DFT results

orthorhombic Pb4GeSn3 [Amm2], under biaxial strain of -0.8% in the (010) plane; DFT-PBEsol; electronic density of states near the Fermi level (within about 0.2 eV): 0.187 states/eV per atom; E_strain: 0.969 meV per atom; mean in-plane stress σ∥ (positive = tensile): -0.517 GPa
W2GaC [R3m], +2.4% biaxial strain in the (0001) plane, other dimensions held; DFT-HSE06; electronic density of states near the Fermi level (within about 0.2 eV): 0.458 states/eV per atom; average vF: 6.182 10⁵ m/s; E_strain: 22.03 meV per atom; mean in-plane stress σ∥ (positive = tensile): 10.56 GPa
tetragonal CuGa3Bi2Se2 [P-4m2]; vdW-DF3-opt1; electronic density of states near the Fermi level (within about 0.2 eV): 0.204 states/eV per atom
orthorhombic TaPd2 [Immm], -0.75% uniaxial strain parallel to [001]; rVV10; electronic density of states near the Fermi level (within about 0.2 eV): 0.620 states/eV per atom; average vF: 4.967 10⁵ m/s; E_strain: 0.610 meV per atom; longitudinal stress in uniaxial tension (+) or compression (−): -1.701 GPa
NbPtCu4 [F-43m]; r2SCAN+SOC; electronic density of states near the Fermi level (within about 0.2 eV): 0.573 states/eV per atom
tetragonal Co4Al3Ge [P4/mmm]; BEEF-vdW; electronic density of states near the Fermi level (within about 0.2 eV): 0.468 states/eV per atom; spin polarisation in the vicinity of the Fermi level: 42.47 %; highest spin moment of any atom: 0.617 μB
monoclinic Sr2Ni2Ru2Si3Ge [C2], +1.5% (001) biaxial strain, out-of-plane dimension fixed; DFT-HSE06; electronic density of states near the Fermi level (within about 0.2 eV): 0.250 states/eV per atom; E_strain: 5.025 meV per atom; mean in-plane stress σ∥ (positive = tensile): 2.887 GPa
rhombohedral La3FeBi [R3m]; DFT (LDA); electronic density of states near the Fermi level (within about 0.2 eV): 0.851 states/eV per atom
ZrNb3C2P2 [P3m1]; BEEF-vdW; electronic density of states near the Fermi level (within about 0.2 eV): 0.258 states/eV per atom
trigonal Hf2S (dihafnium sulfide) [P-3m1]; r2SCAN+SOC; electronic density of states near the Fermi level (within about 0.2 eV): 0.247 states/eV per atom; average vF: 4.981 10⁵ m/s
Hf5BN4 [I4/m], at 3 GPa; DFT-PBEsol; electronic density of states near the Fermi level (within about 0.2 eV): 0.251 states/eV per atom
Mo2ReSSe5 [Cm]; r2SCAN+D3(BJ); electronic density of states near the Fermi level (within about 0.2 eV): 0.512 states/eV per atom
tetragonal TaAsP [P4/nmm]; DFT (LDA); electronic density of states near the Fermi level (within about 0.2 eV): 0.363 states/eV per atom
tetragonal NaGa4 [I4/mmm]; DFT-r2SCAN; electronic density of states near the Fermi level (within about 0.2 eV): 0.190 states/eV per atom; ħω_p (directional average): 5.563 eV; ħω_p,ab: 6.515 eV; intraband plasma frequency ωp (E ∥ c): 2.820 eV; directionally averaged resistivity–mean free path product: 18.91 10⁻¹⁶ Ω m²; ρλ perpendicular to the c-axis: 13.94 10⁻¹⁶ Ω m²
TiW [Imma]; SOGGA; electronic density of states near the Fermi level (within about 0.2 eV): 1.141 states/eV per atom; average vF: 3.568 10⁵ m/s
tetragonal MgCdTe2 [P4/mmm]; rev-vdW-DF2; electronic density of states near the Fermi level (within about 0.2 eV): 0.359 states/eV per atom; average vF: 3.938 10⁵ m/s
tetragonal BaCuAlSi2 [I-4m2]; LDA (VWN); electronic density of states near the Fermi level (within about 0.2 eV): 0.230 states/eV per atom
rhombohedral VB3 [R-3m]; rSCAN; electronic density of states near the Fermi level (within about 0.2 eV): 0.346 states/eV per atom
hexagonal V4GaGeC2 [P-6m2]; MS0; electronic density of states near the Fermi level (within about 0.2 eV): 0.493 states/eV per atom
orthorhombic W3VCN [Imm2], under biaxial strain of +3% in the (010) plane; DFT-r2SCAN; electronic density of states near the Fermi level (within about 0.2 eV): 0.402 states/eV per atom; E_strain: 45.44 meV per atom; mean in-plane stress σ∥ (positive = tensile): 19.29 GPa
rhombohedral In4BP4Sb [R3m], under 3 GPa; DFT-r2SCAN (remark: doubtful); electronic density of states near the Fermi level (within about 0.2 eV): 0.084 states/eV per atom
A15 Ta3Sn, under biaxial strain of -1.2% in the (001) plane; optB88-vdW; electronic density of states near the Fermi level (within about 0.2 eV): 1.199 states/eV per atom; E_strain: 4.482 meV per atom; mean in-plane stress σ∥ (positive = tensile): -3.686 GPa
trigonal ZrPtSe2Te2 [P3m1], +0.75% uniaxial strain parallel to [11-20]; optB88-vdW; electronic density of states near the Fermi level (within about 0.2 eV): 0.229 states/eV per atom
cubic MgZrPdAl [F-43m], lattice fixed to that of MgZrPdZn; MS2; electronic density of states near the Fermi level (within about 0.2 eV): 0.424 states/eV per atom; average vF: 5.236 10⁵ m/s